We ran r²SCAN on a (0001)-oriented surface of Al5InSr3Ba2 in P-6m2 (Ba termination above Al) and found that its work function is 2.04 eV.

We ran r²SCAN on a (01-12)-oriented surface of AlIr3Y2 in R-3m (half a layer of IrAl termination above Y) and found that its work function is 3.67 eV.

We ran r²SCAN on a (001)-oriented surface of MnCuTeO6 in P42nm (CuO2 termination above TeO2) and found that its work function is 6.67 eV.

When a (0001)-oriented surface of ZnTi2N in P63/mmc (Ti termination above N) is calculated with r²SCAN, the work function is 4.78 eV.

When a (001)-oriented surface of Ni3Co4 in Immm (half a layer of Co termination above Ni, Co, Ni, Co and Co) is calculated with r²SCAN, the work function is 4.60 eV.

We ran r²SCAN on the (10-11) surface of MnIn4SnS8 in R3m (ending in In over Sn) and found that its work function is 4.24 eV.

We ran r²SCAN on a (10-11)-oriented surface of Pb2Ti6O in P-3m1 (2 Ti termination above 2 Ti) and found that its work function is 3.64 eV.

We ran r²SCAN on a (110)-oriented surface of Cr4InMnS8 in F-43m (half a layer of S termination above Cr, half a layer of S and MnInCr2S4) and found that its work function is 5.57 eV.